First-principles data

monolayer MoTe2 on Pb(100)
functional: r2SCAN+rVV10 with HSE06 band edges
remark: this method failed a lab check: a barrier's change between two contacts, against spectra
Schottky barrier Φn: 0.453 eV
Schottky barrier Φp: 0.922 eV

interfacial Co_Pt in PtSi(001)/Si(001), 0.84×10¹⁴ cm⁻²
functional: r2SCAN
remark: an idealized interface; this method failed its lab check
interstitial energy in the silicon interior with respect to the main interface site: 2.15 eV
ΔE vs. main interface site (Pt site, 3rd atomic layer of PtSi): 0.20 eV
relative energy for Pt-site substitution in the fourth PtSi atomic layer (main interface site = 0): 0.00 eV
E(Pt site, bulk PtSi) − E(main interface site): -0.29 eV

amorphous HfO2 with a Zn3Cd metal gate
functional: r2SCAN with HSE06 band edges
remark: a learned potential made the glass; doubtful
Schottky barrier Φp: 4.093 eV

film of hexagonal InN(10-10) on rhombohedral Ba3Nb2O8(0001)
functional: r2SCAN+rVV10 with HSE06 band edges
VBM of the film relative to the substrate: 2.63 eV
CBM of the film relative to the substrate: -2.87 eV

OsO2 deposited on 4H-SiC(0001)
functional: r2SCAN
interface energy E_int: -2.98 J m⁻²

R-3m Sb(0001) on F-43m GaSb(111)A
functional: r2SCAN+rVV10 with HSE06 band edges
remark: this method failed a lab check: a barrier's change between two metals on one substrate
Schottky barrier Φn: 0.66 eV
Schottky barrier Φp: -0.04 eV
observed: Sb on GaSb: Schottky barrier for electrons 0.42 eV (300 K, n-type, highest reported value)

a-SiO2/mostly crystalline HfO2 interface with a 75/25 Sc/Ba mixed-oxide layer
functional: r2SCAN
remark: a learned potential made the glass
ΔVth: -0.555 V
thickness increase: 2.380 angstrom
per-cation energy referenced to the corresponding crystalline oxide: -0.338 eV

P63/mmc PtSn(10-10) on I4/mcm Fe2B(101)
functional: r2SCAN+rVV10
work of separation: 2.34 J m⁻²
minimum distance across the interface d_min: 2.18 angstrom
interfacial contact potential: 0.32 eV